When the SiH$_{3}$Cl* → SiH$_{3}$* + Cl* step on Si-terminated NbSi$_{2}$(10$\bar{1}$2) at a CH$_{3}$O precoverage of 7.8 nm⁻² (1.53 nm² cell) is calculated with RPBE//rev-vdW-DF2 (remark: the saddle has no imaginary mode on a rigid slab; the surface itself rearranges; the layer rearranges into a higher form than its reference, and a lower one may exist; the barrier may be too low, as DFT didn't follow the whole path; it binds differently on the clean surface), the energy of the transition state less that on the clean surface, both relative to the gas is 3.04 eV. We ran r2SCAN ΔSCF on r2SCAN+rVV10 geometries on a surface Hf atom (bonded to 3 O and 4 F, and to O of the adsorbate; 2.1 Å below the adsorbate-free surface's top heavy atom) beside intact adsorbed CoCp(CO)2 on monoclinic HfO$_{2}$ ($\bar{1}$11) surface after fluorination (18.3 × 10¹⁴ F atoms/cm²) (coverage 0.76 per nm²) (remark: its lab check passed, but had no case like this; the surface is metastable, as it has a lower form; its calibration, in a metal, may not carry over; a bond of the surface opens; less sure, as electrons probably drifted into a level that the hole pulls down; less sure for a transition metal in a compound) and found that its core-level Hf 4f7/2 binding energy (from the vacuum level of the adsorbate-free surface, calibrated to one measured line) is 24.43 eV. When an N atom (in C4H12NSi; bonded to 2 C and Si; accepting an H bond from O) of the adsorbed product of the step O-H* + SiH2(NEt2)2 → O-SiH2(NEt2)* + HNEt2 on Si(100)-(2×1) with every dimer capped by one OH and one H, the OH groups aligned on one side of the row (coverage 0.85 per nm²) is calculated with r2SCAN ΔSCF on r2SCAN+rVV10 geometries (remark: its lab check passed, but had no case like this; the surface is metastable, as it has a lower form; the product may have lower forms), the core-level N 1s binding energy (from the vacuum level of the adsorbate-free surface, calibrated to one measured line) is 403.44 eV. When the band of the Hf-N stretch of NH bonded to Ga and Hf (mixed with the Ga-N stretch of NH bonded to Ga and Hf; one mode per cell) at the reacting site after the step N-H* + HfCl4 → N-HfCl3* + HCl on GaN(10-10), with one NH2 on each top Ga and one H on each top N (1.0 nm² cell) is calculated with r2SCAN+rVV10 (remark: not checked against measurements; the product may have lower forms), the infrared intensity (per cell, field normal to the surface) is 48 km/mol. We ran DFT (r2SCAN) on a Ga atom (neighbours O at 1.80, 1.86 and 1.87 Å; nearest metal Zn at 2.66 Å; 2.66 Å from the defect) with the most spin in its sphere at an O vacancy holding one H (charge 0; as H on metal; the missing O was bonded to 2 In and 2 Zn; nearest metals In at 2.0 Å, Zn at 2.2 Å, Zn at 2.2 Å, In at 2.2 Å and Ga at 2.7 Å) in amorphous InGaZnO$_{4}$ with a low mass density of 5.24 g cm⁻³ (remark: a learned potential made the glass; it may ionize in a larger cell; this form is never the stable one in HSE06) and found that its net s spin on the atom (in its PAW sphere) is 0.077 electrons, its net p spin on the atom (in its PAW sphere) is 0.091 electrons and its net d spin on the atom (in its PAW sphere) is 0.016 electrons. We ran r2SCAN+rVV10 on the band of the antisymmetric deformation of CH3 bonded to N (12 modes per cell) at the reacting site before the step O-Mo(NMe2)3* → O-MoH(NMe2)2* + MeN=CH2 (earlier: Mo(NMe2)4 binds at O-H and loses NMe2 as HNMe2) on (101) surface of α-cristobalite SiO$_{2}$ with 4.9 Q³ silanols/nm² (1.6 nm² cell) (remark: not checked against measurements) and found that its infrared intensity (per cell, field normal to the surface) is 24 km/mol. When interstitial O (O$_{i}$) in ordered Hf$_{0.5}$Zr$_{0.5}$O$_{2}$ [#7] (net spin 0 μB at charge 0 and 1 μB at charge -1) is calculated with DD-r2SCAN (remark: a lower electronic state was found; one charge is never the lowest (negative U); the host also self-traps holes; such barriers missed their lab check, and real ones can be far lower), the classical capture barrier from the configuration-coordinate curves (hole capture at charge -1) is 0.01 eV. When the short-circuited WN(0001)/Pca2_1-HfO$_{2}$(001)/WN(0001) heterostructure with each electrode terminated by its N plane (8 cation planes thick, NiAs-type WN strained to fit the film, abrupt single-domain model, polarization counted from cubic fluorite) is calculated with RPBE on r2SCAN+rVV10 geometries (remark: not checked against measurements; the electrode is strained by up to 6.7%; an electrode reconstructed), the out-of-plane electric field in the film (negative if it opposes the polarization) is 17.7 MV/cm. When a W atom (bonded to 10 W at 2.59 to 3.18 Å, 1 Si at 2.68 Å and 1 Hf at 3.34 Å; bonded to the added Si; in the electrode's outer plane) at Si on Hf's site (2.0 Å into the monoclinic HfO2(010) from the electrode's outer plane) in a stack of W(110)/m-HfO$_{2}$(010)/W(110) MIM structure with 5.6 added oxygen atoms per nm² is calculated with PBEsol ΔSCF on r2SCAN geometries (remark: atoms' shifts narrowly missed their lab check; one small model of the interface; includes a wider rearrangement of the stack), the core-level W 4f binding-energy shift (relative to the same atom without the defect) is -0.53 eV, the initial-state part of the W 4f shift (relative to the same atom without the defect) is -0.55 eV and the final-state (screening) part of the W 4f shift (relative to the same atom without the defect) is 0.02 eV. We ran r2SCAN on r2SCAN+rVV10 geometries on reacted MoOCl4 (split into Cl2MoO (on Co and Si), Cl (on Si) and Cl (on Co and Si)) on uncovered (111) face of CoSi$_{2}$ with a terminal silicon–cobalt–silicon trilayer (coverage 0.91 per nm²) (remark: other products may be lower) and found that its work function with the adsorbate is 5.54 eV. We ran DFT-PBEsol on rock-salt-structured MgO with Mg-site Zn substitution (2 in 16 f.u.) (one quasi-random cell, stress-free) (remark: not checked against measurements) and found that its energy relative to 0.875 rock-salt MgO + 0.125 wurtzite ZnO is 22.9 meV per formula unit. We ran rev-vdW-DF2 on the reaction HCHO* → CH2* + O* on Ru(0001) precovered with 2.0 CH2CHCHCH2 per nm² (1.02 nm² cell) and found that its C-O distance in the transition state (breaking bond) is 1.95 Å, its magnitude of the transition state's imaginary frequency (rigid slab) is 482 cm-1, its net Bader charge on the adsorbate in the transition state is -0.92 e and its zero-point correction to the forward barrier is -0.02 eV. We ran DFT (r2SCAN) on an O dangling bond (backed by one Si) with added F near the interface of SiO2 on Si0.75Ge0.25(001) strained to Si (5.4 Å into the amorphous SiO2 from interface 1) (remark: one site in one model; one charge is only metastable; a lower structure may be missing; the passivant doesn't stay bonded at the defect; the defect moves or rebonds away from this site; the same calculation in HSE06 missed its lab check) and found that its transition level above valence band of Si0.75Ge0.25 (0/-1) is -1.26 eV and its transition level above valence band of Si0.75Ge0.25 (-1/-2) is 0.88 eV. We ran ωB97X-D3(BJ) on an intermediate of the gas-phase abstraction MoI4 + CH3 → MoI3 + CH3I (quartet, with both the old and the new bonds, off the path) and found that its entropy at 298 K and 1 bar relative to the separated reactants is -118.3 J/(mol K), its total Hirshfeld charge on the first reactant's atoms is -0.10 e and its net spin population on the first reactant's atoms is 2.99. We ran rev-vdW-DF2 on O split-off from surface-bound RhO(chd) on Rh(100), leaving Rh(chd)* and O* (chd: 1,3-cyclohexadiene) and found that its Rh-O distance in the transition state (breaking bond) is 2.46 Å, its magnitude of the transition state's imaginary frequency (rigid slab) is 169 cm-1, its net Bader charge on the adsorbate in the transition state is -0.73 e and its zero-point correction to the forward barrier is -0.03 eV. When substitutional P on the Si site paired with substitutional vanadium on the Si site in 4H-CSi [#186] (4H polytype, charge 0, spin 1, on the quasi-cubic site of Si and the quasi-cubic site of Si, about C1 symmetry, nucleus: Si with 4 C at 1.85 to 1.90 Å, 3.09 Å from the atom with the most spin) is calculated with PBEsol on HSE06 geometries (remark: the isotropic part lacks core polarization), the isotropic ²⁹Si hyperfine coupling a is -21.6 MHz and the axial ²⁹Si hyperfine coupling b (A∥ = a + 2b) is -1.18 MHz.